Within DFT (r2SCAN), NaBrF2 (P63/mmc) (-1.5% [0001] uniaxial strain) is found to have a static dielectric constant ε0 of 6.2. BaAu2Te2 (P-3m1) was studied in rev-vdW-DF2, where its E_f equals -0.67 eV atom⁻¹. Within HSE06+D3(BJ), ZrTaSnS6 (P3m1) is found to have an E_f of -1.20 eV atom⁻¹. ordered ZrW0.5Mo1.5 (R-3m) was studied in DFT (LDA), where its DOS within ~0.2 eV of EF equals 0.543 states/eV per atom. Ru2AgGa4 (I4/mmm) was studied in r2SCAN+SOC, where its E_f equals -0.14 eV atom⁻¹. Within HISS, Ag2CdHfS2Te2 (Fmm2) (remark: doubtful) is found to have an average electron effective mass of 0.72 m_e. Cs2SrCdCl6 (Fm-3m) (+0.8% biaxial strain in the (110) plane) was studied in DFT (PBEsol), where its mean atomic volume equals 31.7 Å³ per atom. SrAu2 (Fd-3m) (at the lattice parameters of SrPd2) was studied in revTPSS, where its DOS within ~0.2 eV of EF equals 0.558 states/eV per atom. Within DD-RSH-CAM, NaAgO (Cmme) is found to have a computed minimum direct energy gap of 2.994 eV. Within WC, BaCuPF (P4/nmm) (at the lattice parameters of BaMnPF) is found to have a computed energy band gap of 0.00 eV. Hf5Pt3 (P-4m2) was studied in PET-MAD-S 1.6 (machine-learned potential), where its lowest optical-branch frequency at the BZ center (negative for an imaginary mode) equals 49.39 cm^-1. Rb2KTcO4 (I-4) was studied in r2SCAN+D3(BJ), where its lowest optical-branch frequency at the BZ center (negative for an imaginary mode) equals 58.30 cm^-1, its average ε∞ equals 3.110 and its direction-averaged n(0) equals 1.764.